{"compound": "clean TiN (100) facet", "system": "reaction [CH3S]* + Ru(tmm)(CO)3 → [CH3S]Ru(tmm)(CO)2* + CO (Ru(tmm)(CO)3 = tricarbonyl(trimethylenemethane)ruthenium) at a full inhibitor layer of methanethiol (bound by MeSH → CH3S* + ½ H2; 6.2 per nm²), surface cell area 1.78 nm²", "method": "r²SCAN+rVV10", "remark": "an unconfirmed saddle", "q_B(reacting S, TS) from Bader charge analysis [e]": -0.47, "q_B(reacting Ru, TS) from Bader charge analysis [e]": 0.84, "q_B(reacting C, TS) from Bader charge analysis [e]": 1.17}